Simulation summary

We ran rVV10 on Ge2Sb4STe7 in Pm, #6 (remark: doubtful: the gap is so narrow that the bands may be inverted) and found that its conduction-band effective mass is 0.18 m₀. We ran vdW-DF2 on a Cu substitutional on Co in Ba2CoSi2O7 in P-42_1m, #113 (substitution level 1/4) and found that its net spin magnetic moment per cell is 10 μB and its maximum site-projected spin moment is 2.574 μB.